DFT results

Formula & Case & Theory & Remark & Magnitude of the vacuum potential step across the slab [eV] \\
\hline
(111)-cut slab of cubic ZrO$_{2}$ (P$\bar{4}$3m) with 5 cationic layers and vacuum on both sides & with 1 HF taken up on each face per 45 Å² cell & LDA on r2SCAN+rVV10 geometries & not checked against measurements; the film left that phase as it relaxed, and what it became depends on the search; sensitive to the arrangement of H & 0.01 \\